Simulation summary

r2SCAN molecular dynamics run on (100)-oriented aluminum with 0.8 × 10¹⁴ fluorine atoms/cm² added to its bare surface, recoil ejection of Al from the surface, out-of-plane outward kick to Al, recoil energy 4.996 eV, surface bonds 8 Al-Al and 1 Al-F, 1.16 Å below the highest atom, 1.27 nm² cell, T 0 K, one MD run finished: ΔE_pot at 81.45 fs = 3.31 eV, ΔE_pot at 102.83 fs = 3.76 eV, ΔE_pot at 125.72 fs = 4.01 eV
r2SCAN molecular dynamics run on fluorinated monoclinic HfO2(-111), with 18.3 F per nm², one impact of a neutral 50 eV Ar atom, incident at 75° from the normal, on a line that passes 0.66 Å from F 1.8 Å above the top and 1.29 Å from F 1.0 Å above the top, slab at 0 K, depths below the host's highest atom, negative above it (remark: one trajectory, not a mean) finished: ΔE_pot at 99.2 fs = 12.49 eV, ΔE_pot at 141.5 fs = 10.94 eV, ΔE_pot at 389.2 fs = 7.71 eV
r2SCAN molecular dynamics run on F-terminated Si(100)-(2×1) (one F per dimer atom), one impact of a neutral 25 eV F atom, at normal incidence onto a 0 K slab, aimed 0.1 Å from the highest Si, flight line 0.59 Å from F (1.5 Å above the top) and 0.10 Å from Si (at the top), depth below the top host atom, heights above it negative (remark: one trajectory, not a mean) finished: ΔE_pot at 0.6 fs = -0.24 eV, ΔE_pot at 4.5 fs = -0.18 eV, ΔE_pot at 8.5 fs = 0.96 eV, ΔE_pot at 12.8 fs = 8.59 eV, ΔE_pot at 16.9 fs = 7.18 eV, ΔE_pot at 18.7 fs = 2.57 eV
r2SCAN molecular dynamics run on pristine Co(0001), recoil ejection of Co from the surface, one trajectory, outermost Co atom holding 9 Co-Co bonds to the surface given 8.514 eV at 50° from the outward surface normal, random unshadowed azimuth, cell area 0.63 nm², T = 0 K finished: ΔE_pot at 117.78 fs = 5.60 eV, ΔE_pot at 148.63 fs = 6.01 eV, ΔE_pot at 194.07 fs = 6.34 eV
r2SCAN molecular dynamics run on (101) face of α-cristobalite SiO2, hydroxylated with 4.9 single silanols per nm², then loaded with 2.5 HF per nm², one impact of a neutral 25 eV Ar atom, normal incidence, impact parameters 1.30 Å to O (1.1 Å deep) and 0.26 Å to Si (2.1 Å deep), slab at 0 K, depth measured from the topmost host atom, positive inward (remark: one trajectory, not a mean) finished: ΔE_pot at 200.7 fs = 8.08 eV, ΔE_pot at 241.2 fs = 5.81 eV
r2SCAN molecular dynamics run on GaN(0001), with three Cl for every four top Ga atoms, one impact of a neutral 35 eV Ar atom, incident along the normal, on a line that passes 1.42 Å from Cl 1.8 Å above the top and 0.16 Å from Ga 0.1 Å below the top, slab at 0 K, depths below the host's highest atom, negative above it (remark: the total energy wasn't well conserved; one trajectory, not a mean) finished: ΔE_pot at 34.6 fs = 9.94 eV, ΔE_pot at 39.3 fs = 14.53 eV, ΔE_pot at 58.1 fs = 16.48 eV, ΔE_pot at 108.5 fs = 21.41 eV, ΔE_pot at 147.5 fs = 16.62 eV, ΔE_pot at 172.2 fs = 15.46 eV
r2SCAN molecular dynamics run on Si0.5Ge0.5(100)-(2×1), with one H on each dimer atom, then modified (H replaced by Cl: 3.3 per nm²), recoil ejection of Cl from the surface, kick along the outward normal to the Cl atom, which has 1 Cl-Si bond to the surface and is outermost, 1.22 nm² cell at 0 K, one trajectory after a recoil of 5.075 eV finished: ΔE_pot at 10.13 fs = 0.88 eV, ΔE_pot at 22.36 fs = 2.03 eV, ΔE_pot at 35.56 fs = 2.93 eV, ΔE_pot at 53.16 fs = 3.77 eV, ΔE_pot at 77.36 fs = 4.00 eV
r2SCAN molecular dynamics run on Ru(0001), with a full layer of H in fcc hollows, recoil ejection of Ru from the surface, kick along the outward normal to the Ru atom, which has 9 Ru-Ru and 3 Ru-H bonds to the surface and lies 1.04 Å below the highest atom, 1.01 nm² cell at 0 K, one trajectory after a recoil of 8.639 eV finished: ΔE_pot at 13.99 fs = 1.01 eV, ΔE_pot at 27.19 fs = 2.14 eV, ΔE_pot at 42.59 fs = 3.32 eV, ΔE_pot at 57.99 fs = 4.31 eV, ΔE_pot at 77.79 fs = 5.74 eV, ΔE_pot at 104.19 fs = 7.07 eV
r2SCAN molecular dynamics run on substrate-free graphene, one impact of a neutral 50 eV Ar atom, 75° off-normal incidence, aimed along a line 1.77 Å from one top-layer C atom and 1.39 Å from another, substrate temperature 0 K, depths relative to the highest substrate atom, negative above it (remark: one trajectory, not a mean) finished: ΔE_pot at 154 fs = 1.99 eV
r2SCAN molecular dynamics run on chlorinated α-Al2O3(0001), with 5.1 terminal Cl and 5.1 bridging OH per nm², recoil ejection of OH from the surface, 10.66 eV of recoil energy imparted along the outward normal to the entire OH moiety, attached via 3 O–Al bonds with its O lying 2.63 Å beneath the topmost atom, 1.37 nm² simulation cell, 0 K, single run finished: ΔE_pot at 4.97 fs = 1.02 eV, ΔE_pot at 10.11 fs = 3.11 eV, ΔE_pot at 16.09 fs = 5.63 eV, ΔE_pot at 24.46 fs = 6.75 eV, ΔE_pot at 36.46 fs = 7.07 eV, ΔE_pot at 49.96 fs = 8.10 eV
r2SCAN molecular dynamics run on rearranged form of amorphous Si3N4 with NH2 and NH, one impact of a neutral 5 eV Cl atom, incident along the normal, on a line that passes 1.12 Å from N 4.2 Å below the top and 0.41 Å from Si 5.2 Å below the top, slab at 0 K, depths below the host's highest atom, negative above it (remark: one trajectory, not a mean; a learned potential made the glass) finished: ΔE_pot at 74.8 fs = 1.29 eV, ΔE_pot at 85.3 fs = 2.50 eV, ΔE_pot at 131.8 fs = 1.98 eV, ΔE_pot at 182.8 fs = 1.12 eV, ΔE_pot at 253.3 fs = 0.72 eV, ΔE_pot at 310.3 fs = 0.55 eV
r2SCAN molecular dynamics run on initially bare Cu(111), then modified (added O: 9.1 per nm²), recoil ejection of CuO from the surface, kick along the outward normal to the group CuO as a whole with ligands that it shared with its neighbours, which has 6 Cu-Cu, 1 Cu-O and 2 O-Cu bonds to the surface and whose Cu lies 0.75 Å below the highest atom, 0.66 nm² cell at 0 K, one trajectory after a recoil of 11.09 eV (remark: may be off, as the trajectory didn't conserve energy well) finished: ΔE_pot at 106.34 fs = 8.20 eV, ΔE_pot at 128.87 fs = 8.48 eV